According to r²SCAN, Ca8NiAu2 (space group C2/m) has a Fermi-level DOS projected onto Ca 3d orbitals (per eV per Ca atom) of 0.56, a Fermi-level DOS projected onto Ni 3d orbitals (per eV per Ni atom) of 0.22 and a Fermi-level DOS projected onto Au 5d orbitals (per eV per Au atom) of 0.033. At the r²SCAN level, Y$_4$Mo$_2$Ga$_3$C$_3$ (space group C2/c) shows a Fermi-level DOS projected onto Y 4d orbitals (per eV per Y atom) of 0.46, a Fermi-level DOS projected onto Mo 4d orbitals (per eV per Mo atom) of 0.87, a Fermi-level DOS projected onto Ga 4s orbitals (per eV per Ga atom) of 0.029, a Fermi-level DOS projected onto Ga 4p orbitals (per eV per Ga atom) of 0.28 and a Fermi-level DOS projected onto C 2p orbitals (per eV per C atom) of 0.18. At the r²SCAN level, Ca$_3$Pd$_4$Al$_2$ (space group C2/m) shows a Fermi-level DOS projected onto Ca 3d orbitals (per eV per Ca atom) of 0.30, a Fermi-level DOS projected onto Pd 4d orbitals (per eV per Pd atom) of 0.17 and a Fermi-level DOS projected onto Al 3p orbitals (per eV per Al atom) of 0.71. According to r²SCAN, potassium titanium sulfide (KTi5S8) (space group C2/m) has a Fermi-level DOS projected onto Ti 3d orbitals (per eV per Ti atom) of 0.83 and a Fermi-level DOS projected onto S 3p orbitals (per eV per S atom) of 0.064. At the r²SCAN level, scandium manganese carbide (Sc3MnC4) (space group Immm) shows a Fermi-level DOS projected onto Sc 3d orbitals (per eV per Sc atom) of 0.24, a Fermi-level DOS projected onto Mn 3d orbitals (per eV per Mn atom) of 0.52 and a Fermi-level DOS projected onto C 2p orbitals (per eV per C atom) of 0.15. At the r²SCAN level, Zr$_4$Ni$_3$Cu (space group Pmm2) shows a Fermi-level DOS projected onto Zr 4d orbitals (per eV per Zr atom) of 0.77, a Fermi-level DOS projected onto Ni 3d orbitals (per eV per Ni atom) of 0.27 and a Fermi-level DOS projected onto Cu 3d orbitals (per eV per Cu atom) of 0.11. At the r²SCAN level, Sc3Co7Zn2 (space group R-3m) shows a Fermi-level DOS projected onto Sc 3d orbitals (per eV per Sc atom) of 0.38, a Fermi-level DOS projected onto Co 3d orbitals (per eV per Co atom) of 0.78 and a Fermi-level DOS projected onto Zn 3d orbitals (per eV per Zn atom) of 0.015. At the r²SCAN level, TaVRu (space group P4/nmm) shows a Fermi-level DOS projected onto Ta 5d orbitals (per eV per Ta atom) of 0.28, a Fermi-level DOS projected onto V 3d orbitals (per eV per V atom) of 0.90 and a Fermi-level DOS projected onto Ru 4d orbitals (per eV per Ru atom) of 0.35. According to r²SCAN, PtCu$_2$Zn$_6$ (space group P$\bar{3}$m1) has a Fermi-level DOS projected onto Pt 5d orbitals (per eV per Pt atom) of 0.15, a Fermi-level DOS projected onto Cu 3d orbitals (per eV per Cu atom) of 0.054 and a Fermi-level DOS projected onto Zn 3d orbitals (per eV per Zn atom) of 0.005. At the r²SCAN level, La2Pd5Zn12 (space group R-3m) shows a Fermi-level DOS projected onto La 5d orbitals (per eV per La atom) of 1.30, a Fermi-level DOS projected onto La 4f orbitals (per eV per La atom) of 0.12, a Fermi-level DOS projected onto Pd 4d orbitals (per eV per Pd atom) of 0.28 and a Fermi-level DOS projected onto Zn 3d orbitals (per eV per Zn atom) of 0.011. According to r²SCAN+rVV10, Sn4Te3S (space group R-3m) has a Fermi-level DOS projected onto Sn 5s orbitals (per eV per Sn atom) of 0.001, a Fermi-level DOS projected onto Sn 5p orbitals (per eV per Sn atom) of 0.006, a Fermi-level DOS projected onto Te 5s orbitals (per eV per Te atom) of 0.002, a Fermi-level DOS projected onto Te 5p orbitals (per eV per Te atom) of 0.001 and a Fermi-level DOS projected onto S 3p orbitals (per eV per S atom) of 0.001. At the r²SCAN+rVV10 level, La3AsTe2 (space group Immm) shows a Fermi-level DOS projected onto La 5d orbitals (per eV per La atom) of 0.72, a Fermi-level DOS projected onto La 4f orbitals (per eV per La atom) of 0.14, a Fermi-level DOS projected onto As 4s orbitals (per eV per As atom) of 0.002, a Fermi-level DOS projected onto As 4p orbitals (per eV per As atom) of 0.064, a Fermi-level DOS projected onto Te 5s orbitals (per eV per Te atom) of 0.003 and a Fermi-level DOS projected onto Te 5p orbitals (per eV per Te atom) of 0.062.